Simulation summary

compound	space group	case	theory	remark	result
GaIrLaY (010) surface	Amm2, #38	8.3 Å thick	PBEsol	-	γ_surf 1.00 J m⁻²
ZrSn3S7Se	P1	neutral S vacancy (site 1 of 7), 24-atom cell	HSE06+D3(BJ)	-	calculated E_LUMO − E_HOMO 0.000 eV
Ca4Eu2Pb3Sn5	C2, #5	-	r2SCAN	-	density of states N(E) averaged over approximately EF ± 0.4 eV 0.791 states/eV per atom; spin polarization near the Fermi level 47.79 %; highest spin magnetic moment among all atomic sites 6.970 μ_B; ΔE_mix vs. Immm EuCa2Sn4 and Immm EuCa2Pb4 7.228 meV/atom
HfTiSb	P4/nmm	Bi substituting for Sb, 1 in 8	HSE06	doubtful: it includes the strain energy of another functional's geometry	substitutional energy 1.19 eV
InN3ScY	P4/nmm, #129	-	r²SCAN+rVV10	-	calculated direct band gap 0.874 eV
Ga4MnO8Zn	F-43m, #216	-	MACE-MPA-0 (machine-learned potential)	-	volume 11.1 Å³/atom
Hf3Ni2Zn9	Immm	-	PET-OMat-S (machine-learned potential)	-	volume 15.4 Å³/atom
Al4GaN5	I-4, #82	-	PET-MAD-S 1.6+D3(BJ) (machine-learned potential)	-	C44 188.4 GPa; νH 0.233; Vickers hardness HV from an empirical formula 19.43 GPa; longitudinal wave velocity of the polycrystalline aggregate 9.720 km/s; aggregate shear-wave velocity VS 5.739 km/s; elastic-constant Debye temperature TD 863.8 K